* amorphous TiO2 with 4.1 OH per nm², carrying the product of O-H* + Ru(chd)(CO)3 → O-Ru(CO)3(chd·H)*, reaction Ru(CO)3(chd·H)* + H2 → RuH(CO)3* + chd·H2, 1.46 nm² cell: r²SCAN+rVV10 (remark: one patch of a glass that a learned potential made) length of the new Ru-H bond in the product 1.61 Å
* amorphous Si3N4 with 4.3 NH2 and 4.3 NH per nm², carrying the product of N-H* + Ru(EtCp)(NC4H4) → N-Ru(EtCp)* + pyrrole, reaction Ru(EtCp)* + H2 → RuH* + EtCpH, 1.16 nm² cell: r²SCAN+rVV10 (remark: its edge-sharing tetrahedra may be unusually reactive; one patch of a glass that a learned potential made; the precursor's own reaction is doubtful; the slab has a lower form) length of the new Ru-H bond in the product 1.55 Å
* amorphous HfO2 with 6.7 OH per nm², carrying the product of O-H* + Ru(dmpd)2 → O-Ru(dmpd)* + Hdmpd, reaction Ru(dmpd)* + H2 → RuH* + Hdmpd, 1.19 nm² cell: r²SCAN+rVV10 (remark: a structure isn't fully relaxed; one patch of a glass that a learned potential made; the precursor's own reaction is doubtful; the reference surface relaxed to a lower form) length of the new Ru-H bond in the product 1.55 Å